DFT (r2SCAN) gives Pd₈Mg₂Si (space group Immm) a Fermi-level density of states of 0.29 per eV per atom.
DFT (r2SCAN) predicts that K3Tl2O4 (space group C2/c) has a Fermi-level density of states of 0.19 per eV per atom.
DFT (r2SCAN) predicts that Pt₅IrZr₂ (space group Pbam) has a Fermi-level density of states of 0.40 per eV per atom.
DFT (r2SCAN) gives Sc8Mo (space group I4/mmm) a Fermi-level density of states of 1.06 per eV per atom.
DFT (r2SCAN) predicts that Ag₆Pd₁₂Se (space group R3̄) has a Fermi-level density of states of 0.78 per eV per atom.
DFT (r2SCAN) gives BaBiO3 (space group Pm-3m) a Fermi-level density of states of 0.16 per eV per atom.
DFT (r2SCAN) gives CuTi₄C₂S (space group P6̄m2) a Fermi-level density of states of 0.46 per eV per atom.
r2SCAN+rVV10 gives AgTe2Se3 (space group Immm) a Fermi-level density of states of 0.41 per eV per atom.
DFT (r2SCAN) predicts that Y4Rh2Ag (space group R-3m) has a Fermi-level density of states of 0.67 per eV per atom.
DFT (r2SCAN) predicts that Ga₂ZnSc₂ (space group P4/mbm) has a Fermi-level density of states of 0.43 per eV per atom.
DFT (r2SCAN) predicts that AlIrNiNb (space group I4̄m2) has a Fermi-level density of states of 0.13 per eV per atom.
DFT (r2SCAN) gives ThCr2Si2-type Co₂LaSi₂ a Fermi-level density of states of 0.58 per eV per atom.